DFT results

Crystal, Space group, Method, Largest sphere-integrated Ag moment magnitude [Bohr magnetons]
YAg3F7, Cm, hybrid DFT (HSE06), 0.28